Simulation summary

## amorphous Ga2O3, O atom (bonded to 3 Ga; 3.80 Å from the defect) at an O vacancy (charge +2; the missing O was bonded to 3 Ga; nearest metals Ga at 2.0 Å, Ga at 2.2 Å, Ga at 2.6 Å, Ga at 3.1 Å and Ga at 3.4 Å)
LAK on r2SCAN geometries results
remark: such values missed their lab check; a learned potential made the glass
NQCC C_Q for ¹⁷O: 5.36 MHz